DFT results

4H-carborundum, Be_Si-B_C associate
functional: HSE06
remark: B_C–Be_Si(+3) can rearrange into a lower defect; B_C–Be_Si can rearrange into a lower defect
μ_spin(q = +3): 0 μB

monoclinic HfO2 in P21/c, Ca on Hf's site next to Si on Hf's site
functional: HSE06
remark: the host may rearrange around Ca_Hf–Si_Hf(0)
μ_spin(q = 0): 0 μB

wurtzite gallium mononitride in P63mc, no. 186, Va_Ga-Si_Ga associate
functional: HSE06
μ_spin(q = -1): 1 μB
μ_spin(q = -2): 0 μB

sapphire (aluminum(III) oxide), O_i-C_Al associate
functional: HSE06
remark: some electrons of C_Al–O_i(-5) may be the host's own; C_Al–O_i(-5) may not be converged
μ_spin(q = -5): 0 μB

elemental silicon-I, Cr_i-Al_Si associate
functional: HSE06
μ_spin(q = +1): 4 μB
μ_spin(q = 0): 5 μB

α-quartz silicon(IV) oxide in P3221, no. 154, C_Si-C_Si associate
functional: HSE06
remark: the host may rearrange around C_Si–C_Si(-1)
μ_spin(q = -1): 1 μB

HfZrO4 in Pc, Si on Hf's site next to interstitial H, an ordered alloy
functional: HSE06
μ_spin(q = +1): 0 μB
μ_spin(q = -1): 0 μB

monoclinic zirconium(IV) oxide in P21/c, no. 14, Si_Zr-F_O associate
functional: HSE06
μ_spin(q = +1): 0 μB
μ_spin(q = -1): 0 μB

BN (boron nitride) in F-43m, no. 216, O_N-C_B associate
functional: HSE06
remark: C_B–O_N(-3) has rearranged away from the named sites; some electrons of C_B–O_N(-3) may be the host's own
μ_spin(q = -3): 1 μB

rutile titanium(IV) oxide in P42/mnm, no. 136, H_i-H_i associate
functional: HSE06
remark: sensitive to the host's soft mode
μ_spin(q = +2): 0 μB
μ_spin(q = 0): 2 μB

wurtzite aluminium nitride, Mg_Al-Mg_Al associate
functional: HSE06
μ_spin(q = +1): 3 μB
μ_spin(q = 0): 2 μB
μ_spin(q = -1): 1 μB
μ_spin(q = -2): 0 μB

cubic Y2O3 in Ia-3, Si on Y's site next to a vacancy of Y
functional: HSE06
remark: the host may rearrange around Si_Y–v_Y(-4); Si_Y–v_Y(-4) may not be converged
μ_spin(q = -4): 0 μB